Computed values

Within RPBE, MnNi₂(116) (I4₁/amd) is found to have a DFT-RPBE adsorption energy E_ads of H of -0.48 eV, a DFT-RPBE adsorption energy E_ads of N of -0.52 eV and a hydrogen adsorption energy minus nitrogen adsorption energy calculated with the RPBE functional of 0.04 eV. Within RPBE, Au₂Mg₅Sr(103) (Immm) is found to have a DFT-RPBE adsorption energy E_ads of H of -0.194 eV, a DFT-RPBE CO adsorption energy of -0.27 eV and a RPBE adsorption energy of H relative to that of CO of 0.08 eV. Ir₃Se₈ (R3̄) was studied in RPBE, where its DFT-RPBE adsorption energy E_ads of H equals -0.74 eV. InNiSc(311) (Pmma) (slab: large) was studied in RPBE, where its DFT-RPBE adsorption energy E_ads of H equals -0.737 eV. RbSe₈V₅(201̄) (C2/m) (slab: large) was studied in RPBE, where its DFT-RPBE adsorption energy E_ads of H equals 0.57 eV. BiNiOY(001) (P4/nmm) was studied in RPBE, where its DFT-RPBE adsorption energy E_ads of H equals -0.72 eV. Within RPBE, Ce₇O₆Se₁₂Ti₄(201) (Cm) is found to have a DFT-RPBE adsorption energy E_ads of H of 0.03 eV. Within RPBE, O₄ScV(011) (Cmcm) is found to have a DFT-RPBE adsorption energy E_ads of H of 0.30 eV. Within RPBE, CuSiY(101̄2) (P6₃/mmc) is found to have a DFT-RPBE adsorption energy E_ads of H of -0.851 eV. Within RPBE, the (010) surface of TaTe5 (Cmcm) is found to have a DFT-RPBE adsorption energy E_ads of H of 0.73 eV, a DFT-RPBE adsorption energy E_ads of Cl of 0.20 eV and a hydrogen adsorption energy minus chlorine adsorption energy calculated with the RPBE functional of 0.53 eV. Ga₃Pd₇ (C2/m) was studied in RPBE, where its DFT-RPBE adsorption energy E_ads of H equals -0.32 eV. The (211) surface of BaPd2P4 (I4/mmm) was studied in RPBE, where its DFT-RPBE adsorption energy E_ads of H equals 0.16 eV.